Computed values

| Compound | Symmetry | Case | Theory | Remark | Result |
|---|---|---|---|---|---|
| clean (10-10) surface of AlN | - | reaction AsH3(g) → AsH2* + H* (dissociative adsorption; AsH2 goes to the Al atom and H to the N atom) at two bonded surface atoms (bare Al and bare N), cell area 1.23 nm² | rev-vdW-DF2//r2SCAN+rVV10 | r2SCAN+rVV10 missed its lab check on barriers | activation energy from the adsorbed state 0.78 eV; E(TS) − E(separated reactants) -0.09 eV; E_a,rev 1.97 eV |
| 180° domain wall on (010) in ferroelectric orthorhombic Pca2_1 Hf0.5Zr0.5O2 with Cr substituted for Hf at the wall | - | X_2^- mode changes sign across the DW, polar layers unshifted (locally Pbca), [001] layered cation ordering, q = -1, site (0, 0, 0) in the nonpolar reference cell, 1 defect/53 Å² of DW, DW motion by O shifts across the cation plane | PBEsol on r2SCAN+rVV10 geometries | not checked against measurements | domain-wall motion barrier without the defect, for the same wall area 0.729 eV |
| dried non-crystalline SiO2 with strained, surface-exposed Si and free OH at an areal density of 1.4 nm⁻² | - | C atom (bonded to H, 2 C and Mg; C-C 1.37 to 1.48 Å, C-Mg 2.34 Å) of intact adsorbed MgCp2, adsorbed at an areal density of 0.69/nm² | r2SCAN ΔSCF on r2SCAN+rVV10 geometries | not checked against measurements; one small patch, and a learned potential made the glass; the surface is metastable, as it has a lower form; partly dissociated, with a bond stretched by over 18%; at best metastable, as a reacted form is lower | carbon 1s initial-state core-level shift relative to C bonded to H, 2 C and Mg in gaseous MgCp2 1.74 eV |
| cubic diamond (C) | - | defect pair of Mg at a substitutional site and Ge at a substitutional site, spin state with total moment 1 μB for defect charge +1 and 0 μB for defect charge 0 | DD-r2SCAN | it has rearranged away from the named sites; such values missed their lab check | PL band width W(0 K) for electron capture by the +1 state 0.31 eV; PL FWHM (0 K, hole capture, initial charge 0) 0.16 eV |
| HfZrO4 | Pc | Sr on Hf's site next to Ti on Hf's site, polar orthorhombic phase, Hf and Zr in alternate (001) planes, charge -1, spin 1/2, about C1 symmetry, nucleus: O with 1 O at 2.07 Å, 1 Hf at 2.08 Å, 1 Zr at 2.10 Å and 1 Sr at 2.33 Å, with the most spin | DFT-HSE06 | this charge is never the stable one | spin-up minus spin-down p occupation in the atom's PAW sphere 0.507 electrons |
| amorphous oxide with a metal composition of In:Ga:Zn = 2:1:3 | - | O atom (bonded to 1 In, 1 Ga and 1 Zn; 3.98 Å from the defect) at interstitial H (charge +1; as a hydroxyl; nearest metals Zn at 2.4 Å, In at 2.7 Å, In at 2.7 Å, Zn at 2.9 Å and Zn at 3.0 Å) | HSE06 on r2SCAN geometries | such values missed their lab check; a learned potential made the glass | ¹⁷O quadrupole coupling constant (C_Q) 4.90 MHz |
| amorphous AlOF | - | ligand transfer F* + SOCl2 → Cl* + SOFCl, which hands Cl to a top Al atom (originally bonded to 4 F and 2 O), 1.39 nm² supercell | HSE06-D3(BJ)//r2SCAN+rVV10 | not checked against measurements; includes a rearrangement after desorption; one site of one small amorphous model; the starting site has a lower form | energy to desorb the gaseous product -0.39 eV |
| C2 adsorbate on the IrAl(110) slab with mixed Al–Ir termination and a pre-existing Al adlayer of 15.6 atoms/nm² | - | supercell area of 1.02 nm² | optB88-vdW//rev-vdW-DF2 | the same calculation in rev-vdW-DF2 missed its lab check on clean surfaces; the surface itself rearranges | ΔE_form (ref. CH4(g) and H2(g)) 4.24 eV; shift in adsorption energy vs. the clean surface (positive if weaker) 0.71 eV |
| β-Si3N4 | P63/m | C on Si's site next to Ti on Si's site, net spin 0 μB at charge 0 and 1 μB at charge -1, in a metastable form at charge -1 | DFT-HSE06 | such values missed their lab check | structural relaxation energy of the q = 0 state from the atomic positions of the q = -1 state 0.77 eV; S (q = 0, from the q = -1 geometry) 11; effective phonon energy at charge 0, 0/-1 configuration coordinate 62 meV; structural relaxation energy of the q = -1 state from the atomic positions of the q = 0 state 0.76 eV; S (q = -1, from the q = 0 geometry) 11; effective phonon energy at charge -1, 0/-1 configuration coordinate 59 meV |
| gas-phase oxidative addition of CH4 to Pt(CH3)2(CO) to form PtH(CH3)3(CO) | - | - | ωB97X-D3(BJ) | a species has a lower, rearranged form | charge on the platinum centre in the product by Hirshfeld partitioning 0.38 e |
| a-GeSe | - | reaction Ge-Se + HCl → Ge-Cl + H-Se of one molecule with one Ge-Se bond, site selected as typical, Ge–Se distance 2.4 Å, first shell of 4 Se for the attacked Ge and 2 Ge for the leaving Se, Ge–Se–Ge = 98° | r2SCAN+rVV10 | a learned potential made the glass | ZPVE contribution to the reactant-complex energy (w.r.t. the infinitely separated molecule and glass) 0.04 eV; ΔZPE of reaction (vs. free molecule + bare glass) 0.05 eV |
| tetragonal Al3Ru2 | I4/mmm, #139 | vacancy-mediated migration of Ta, begun from Ta on an Ru site and an Ru vacancy, lowest pair configuration with Ta relocated to an Al site | RPBE on r2SCAN geometries | not checked against measurements; the host rearranges differently round the pair and the lone vacancy | impurity–vacancy binding energy (positive if attractive) 0.22 eV |